According to r2SCAN, a Zn atom (bonded to 4 O; 3.10 Å from the defect) at interstitial H (charge -1; as a hydroxyl; nearest metals Zn at 2.5 Å, Zn at 2.5 Å, Zn at 2.5 Å, Zn at 2.6 Å and Zn at 3.1 Å) in amorphous oxide of In and Zn in the atomic ratio 1:5 (remark: not checked against measurements; a learned potential made the glass; it may ionize in a larger cell; metals trap two of the electrons, and in HSE06 such forms are almost never as stable as charge +1; without the cell's charged background, about 0.2 eV higher per unit of positive charge; with the core hole its sign may differ) has an initial-state chemical shift of the Zn 1s binding energy from its mean in the defect-free film of 0.19 eV and a defect-induced initial-state shift in the Zn 1s binding energy of the same atom of 0.14 eV.